monoclinic HfZr2TiTe8 (P2/m) | rVV10 | lowest q = 0 optical phonon frequency ν_opt (minus sign if imaginary) 59.89 cm^-1
monoclinic KAlTi2O6 (C2/c) | vdW-DF3-opt2 (remark: doubtful) | hole effective mass (harmonic mean over directions) 2.311 m_0
tetragonal NiAlS2 (I-42d), neutral vacancy on the S sublattice (VS), 32 atoms per supercell | PBEsol+DMFT | largest long-lived d-shell local moment in the paramagnetic state 0.948 μ_B | max. d-shell μ_inst 1.080 μ_B
tetragonal HfWO4 (110) surface (I41md), 7.2 Å thick layer | HSE06 hybrid DFT | valence band maximum below the vacuum level 4.51 eV
orthorhombic WTiC2 (Pmm2), Ta replacing Ti (TaTi), 1/8 substitution | HSE06 hybrid DFT | substitution energy -0.43 eV
orthorhombic In8Bi4SeS3 (C222) | r2SCAN+rVV10 (remark: doubtful: it includes the strain energy of another functional's geometry) | ΔE_mix vs. I41/amd In2BiSe and I41/amd In2BiS 1.485 meV per atom
hexagonal Sc3Hf2Sb3 (P63/mcm), Bi replacing Sb (BiSb), 1/12 substitution | r2SCAN meta-GGA | unit-cell edge length a 8.483 Å | unit-cell edge length c 5.798 Å | ⟨d⟩ from the doped site to its 11 NNs 3.124 Å | change in average atomic volume 0.522 %
orthorhombic silver indium ditelluride (010) surface (Pna21), 13.6 Å thick layer | HSE06 hybrid DFT | valence band maximum below the vacuum level 5.61 eV
tetragonal Ta4Co5 (100) surface (I4/mmm), 8.0 Å thick layer | EAM (force field) | specific surface energy 2.27 J/m^2
orthorhombic NiPd4Ag3 (Fmmm) | MACE-MPA-0 (machine-learned potential) | isotropic shear modulus μ (Hill approximation) 37.68 GPa | Hill Young's modulus EH 102.4 GPa | max. Γ phonon freq. (computed cell) 192.3 cm^-1 | ΔE_mix vs. Fmmm Pd5Ag3 and Fmmm Ni5Ag3 -1.772 meV per atom | Hill-averaged Poisson ratio 0.359 | polycrystalline longitudinal sound velocity 4.021 km/s
monoclinic AgH3NBr (P21/m), C replacing N (CN), 1/12 substitution | DFT (PBEsol) | net spin magnetisation per cell 1 μ_B | maximum site-projected spin moment 0.159 μ_B
orthorhombic YSc2InN4 (Pmmm), neutral N interstitial (N_i), 32 atoms per supercell | r2SCAN meta-GGA | displacement d_max of the most displaced host atom 0.642 Å
orthorhombic MgZn2S2Se (Imm2) | HSE06 hybrid DFT | formation energy from the elements -1.11 eV/atom
monoclinic BaCuBiTe3 (010) surface (P21/m), 8.8 Å thick layer | HLE16 | valence band maximum below the vacuum level 5.66 eV
tetragonal ordered LaAs0.5Sb0.5 (P4/mmm) | r2SCAN meta-GGA | DOS near EF (about ±0.2 eV) 0.052 states/eV per atom
tetragonal ScTiP (001) surface (P4/nmm), 14.1 Å thick layer | DFT (PBEsol) | calculated band gap 0.00 eV
trigonal SrCaAg2As2 (11-20) surface (P-3m1), 8.9 Å thick layer | HISS (remark: doubtful: it includes the strain energy of another functional's geometry) | specific surface energy 0.77 J/m^2
rhombohedral CeLaO2 (R-3m), Sr replacing La (SrLa), 1/7 substitution | r2SCAN meta-GGA | DOS near EF (about ±0.4 eV) 1.107 states/eV per atom
geikielite (MgTiO3) (R-3), Pd substituting for Mg, 1 in 8 | HISS | calculated widest band gap in the vicinity of the Fermi level 3.997 eV | calculated energy separation between the highest filled and lowest empty states 3.997 eV | net spin magnetisation per cell 2 μ_B | maximum site-projected spin moment 1.461 μ_B [observed: undoped MgTiO3 (geikielite, R-3): band gap = 3.7 eV]
RuO2 (P42/mnm), (110) surface, 9.5 Å film | DFT (PBEsol) | E_vac − EF 5.31 eV [observed: RuO2 (P42/mnm): work function = 4.9 eV]
trigonal Ac2S2Te (11-20) surface (P-3m1), 7.3 Å thick layer | r2SCAN+D4 | conduction band minimum below the vacuum level 2.28 eV
orthorhombic Hf5ZrGa2O2 (Amm2) | r2SCAN meta-GGA | formation energy from the elements -1.39 eV/atom
Rh2Ni3, slab model of the (001) surface, ~13 Å slab cut parallel to {110} of the cubic parent structure, with Co occupying the outermost Ni sites | vdW-DF-cx | E_vac − EF 4.14 eV
orthorhombic Rb2ZnGe (Cmcm), neutral interstitial Li (Li_i), vs. pure elements, 32 atoms/cell | DFT (PBEsol) | ΔEf 0.87 eV